Simulation summary

Crystal; System; Method; Remark; Distance from O to its nearest bonded Hf neighbour [Å]; Longest O–Hf bond [Å]; d(O–C_ads) [Å]
monoclinic HfO2(001) hydroxylated to 7.6 bridged OH groups/nm²; "surface O atom (bonded to 2 Hf, and to C of the adsorbate; 0.1 Å below the adsorbate-free surface's top heavy atom) beside reacted hexafluorobutadiene (turned into C4HF6 (with H from the slab, on Hf and O)), surface coverage 0.95 nm⁻²"; r²SCAN+rVV10; other products may be lower; 2.17; 2.26; 1.34